crystal, case, functional, remark, kB T² d ln k_des/dT for molecular desorption at 250 °C [eV], common logarithm of k_des in s⁻¹ for the molecularly adsorbed species leaving intact at 150 °C, common logarithm of k_des in s⁻¹ for the molecularly adsorbed species leaving intact at 250 °C
amorphous SiO2 with 4.1 OH per 100 Å² of surface, "bis(ethylcyclopentadienyl)ruthenium adsorbed on a full inhibitor layer of hexamethyldisilazane (bound by SiMe3(NHSiMe3) + H* → SiC3H9* + SiC3H11N; 2.8 per nm²), less one molecule per cell,, slab cell with a surface area of 1.45 nm²", transition-state theory on rev-vdW-DF2//r2SCAN+rVV10, not checked against measurements; one patch of a glass that a learned potential made; the slab has a lower form; with estimated vibrations, 0.55, 11.7, 13.0